First-principles data

HSE06 predicts that the N_Si point defect near the SiO2/Si(001) interface (8.9 Å deep on the Si side of interface 1, 4 Si bonds at the site) (remark: one site in one model; this method missed its lab check; includes rebonding) has a vertical level above valence band of Si (charge +1 to 0) of 0.75 eV, a relaxation energy after the vertical transition (charge +1 to 0) of 0.32 eV, a vertical level above valence band of Si (charge 0 to +1) of -0.03 eV, a relaxation energy after the vertical transition (charge 0 to +1) of 0.47 eV and a mass-weighted displacement ΔQ between the charge states (+1/0) of 5.4 amu^½ Å.
HSE06 gives near-interface O vacancy in HfSiO4/Si(001) (in a-HfSiO4 at a distance of 5.6 Å from interface 1, where the upper Si(001) surface meets HfSiO4, position coordinated to 1 Hf and 1 Si) (remark: one site in one model; one charge is only metastable; this method missed its lab check; includes rebonding) a vertical level above valence band of Si (charge +1 to 0) of 1.47 eV, a relaxation energy after the vertical transition (charge +1 to 0) of 1.76 eV and a mass-weighted displacement ΔQ between the charge states (+1/0) of 10.0 amu^½ Å.
HSE06 predicts that interstitial H near the Si(001)/Al2O3 interface (interface 1 (upper (001) face of Si, against Al2O3), 3.7 Å deep in Si, 2 bonded Si neighbours when charged +1, 1 when charged -1) (remark: one site in one model; this method missed its lab check; includes rebonding) has a vertical level above valence band of Si (charge -1 to 0) of 0.33 eV, a relaxation energy after the vertical transition (charge -1 to 0) of 0.48 eV and a mass-weighted displacement ΔQ between the charge states (0/-1) of 5.8 amu^½ Å.